First-principles data

| formula | case | method | remark | electronic adsorption energy ΔE_ads, exothermic negative [eV] |
|---|---|---|---|---|
| CdMe2 adsorbed on α-cristobalite SiO2(101) with 4.9 single silanols per nm² | coverage 0.61 per nm², intact | RPBE-D3//r²SCAN+rVV10 | the same calculation in r2SCAN+rVV10 missed its lab check | -0.46 |
| NiCp2 adsorbed on Si(100)-(2×1), with one H on each dimer atom | molecular adsorption, coverage 0.85 nm⁻² | HSE06-D3//r²SCAN+rVV10 | not checked against measurements; at best metastable, as a reacted form is lower in r2SCAN+rVV10 | -0.60 |
| PhSH adsorbed on amorphous Al2O3 with 7.2 OH per nm² | coverage 0.90 per nm², intact | RPBE-D3//r²SCAN+rVV10 | not checked against measurements; one small patch, and a learned potential made the glass; the surface is metastable, as it has a lower form | -1.06 |